{"formula": "hexagonal RuMoN₂", "sg": "P-6m2", "xc": "DFT-PBE", "calculated VBM–CBM gap [eV]": 0.0}
{"formula": "hexagonal InGaSeTe", "sg": "P-6m2", "xc": "PBE+D3(BJ)", "calculated VBM–CBM gap [eV]": 0.3}
{"formula": "rhombohedral ordered In₀.₂₅Ga₀.₇₅Sb", "sg": "R3m", "xc": "HSEsol", "calculated VBM–CBM gap [eV]": 0.5, "measured": "In0.25Ga0.75Sb (alloy, F-43m): band gap = 0.5 eV (polycrystal, 300 K, electrical and optical)"}
{"formula": "monoclinic Cu₄In₃AlO₈", "sg": "P2/m", "case": "[001] axis strained uniaxially by -0.5%", "xc": "DFT-PBEsol", "calculated VBM–CBM gap [eV]": 0.6}